Computed values

Crystal; System; Theory; Remark; Result
bare monoclinic-phase HfO2 (001) substrate; N atom (bonded to 2 C and Si, and to Hf of the surface) of intact adsorbed SiMe3(NMe2), surface coverage 0.95 nm⁻²; PBEsol ΔSCF on r²SCAN+rVV10 geometries; "its lab check passed, but had no case like this; the surface is metastable, as it has a lower form; a bond of the surface opens"; core-level N 1s binding energy (from the vacuum level of the adsorbate-free surface, calibrated to one measured line) 405.11 eV
(0001) surface of α-quartz SiO2 with 9.7 geminal silanols per nm², after 6.3 OH/nm² have been substituted by F; one impact of a neutral 50 eV Ar atom, incidence angle 0°, b = 0.42 Å from the topmost F and b = 1.70 Å from H 0.1 Å below the top, T_slab = 0 K, depth below the uppermost host atom, negative above; r²SCAN molecular dynamics; one trajectory, not a mean; "depth of the projectile (at 29.4 fs) -0.14 Å; depth of the projectile (at 39.9 fs) 0.33 Å; depth of the projectile (at 95.5 fs) 0.95 Å; depth of the projectile (at 131.1 fs) 0.38 Å; depth of the projectile (at 157.7 fs) -0.17 Å; depth of the projectile (at 210.6 fs) -1.30 Å"